Simulation summary

compound, space group, method, surface formation energy [J/m^2]
(01-12) rhombohedral ordered ScTe0.5Se0.5 surface, "R3m, no. 160", r²SCAN, 0.72
(111) orthorhombic MgDyB4 surface, "Cmmm, no. 65", r²SCAN, 2.16
(110) orthorhombic CsGeBi surface, "C2221, no. 20", r²SCAN, 0.16
(100) tetragonal CaSb2O4 surface, "P42/mbc, no. 135", r²SCAN, 0.47